Simulation summary

Crystal & Symmetry & System & Functional & Result \\
\hline
Zr3Se2S4 & P-1 & -0.5% biaxial strain in the (001) plane & HSE06@PBE & calculated direct band gap 2.115 eV \\
beta-MgH2 & Pa-3, #205 & - & LAK & energy relative to the rutile phase 50.98 meV atom⁻¹ \\
LiInCl4 & R-3m, #166 & - & PBE+D3(BJ) & V/N 22.4 Å³ per atom \\
TiGeSiN4 & Pm & - & DFT (PBEsol) & crystal density 3.993 g cm⁻³; nearest-neighbor distance averaged over all atoms 1.798 Å; a 7.913 Å; lattice constant b 3.063 Å; unit-cell edge length c 7.930 Å; ∠(a, c) of the conventional cell 117.7 deg \\